Simulation summary

BePdSe2 (P42/mmc), neutral Se vacancy by r²SCAN -> change in total cell magnetization due to one vacancy 0.19 μB
Ag2Te2S (C2/m), neutral vacant Ag site (Va_{Ag}) by r²SCAN+rVV10 -> change in total cell magnetization due to one vacancy 0.00 μB
LiBeVO4 (I-4), neutral vacant O site (Va_{O}) by r²SCANh -> change in total cell magnetization due to one vacancy 0.00 μB
MnTe2O5 (Pbcn), neutral vacant O site (Va_{O}) by r²SCAN+U -> change in total cell magnetization due to one vacancy 0.00 μB
Lu2ZnSe4 (Pnma), neutral vacant Se site (Va_{Se}) by r²SCAN+rVV10 -> change in total cell magnetization due to one vacancy 0.00 μB
Ca7Ge9O24 (P1), neutral vacant Ge site (Va_{Ge}) by r²SCAN -> change in total cell magnetization due to one vacancy 0.00 μB
InBO3 (R32), neutral vacant O site (Va_{O}) by r²SCAN -> change in total cell magnetization due to one vacancy 0.00 μB
Y4As2Se3 (C2/m), neutral vacant Se site (Va_{Se}) by r²SCAN -> change in total cell magnetization due to one vacancy 0.00 μB
Li12Mg3Zr6N14 (P-3), neutral N vacancy by r²SCAN -> change in total cell magnetization due to one vacancy 0.00 μB
LiMn2(PO4)2·2H2O (P1), neutral O vacancy by r²SCAN+U -> change in total cell magnetization due to one vacancy 0.00 μB
Ac3BiS3 (R3c), neutral vacant S site (Va_{S}) by r²SCAN+rVV10 -> change in total cell magnetization due to one vacancy 0.00 μB
Ca3CdZnAs2Se2 (R3m), neutral vacant Se site (Va_{Se}) by r²SCAN -> change in total cell magnetization due to one vacancy 0.00 μB